S substituting for Si at the Σ5 (310)[001] symmetric tilt grain boundary in fluorite CoSi2, most stable site, one solute atom per 0.89 nm² by DFT (r2SCAN) -> nearest Co neighbour distance from the S solute 2.16 angstrom, nearest Si neighbour distance from the S solute 2.30 angstrom, Bader partial charge of the S impurity atom -1.23 e, Voronoi atomic volume of segregated S 15.5 Å³